Te2SO7 (No. 31), V_O^{0}, site 2a at 0 0.68 0.54, O-rich by r²SCAN+rVV10 → defect formation energy 2.71 eV